{"formula": "HZO", "sg": "No. 115", "case": "N_O, at (x, y, z) = (0, 0.5, 0.7), Wyckoff 2g", "xc": "HSE06", "remark": "further charges may be stable", "(+1/+3) CTL above the VBM [eV]": 2.00, "(+1/+3) CTL below the CBM [eV]": 3.96, "(−1/+1) CTL above the VBM [eV]": 2.43, "(−1/+1) CTL below the CBM [eV]": 3.53}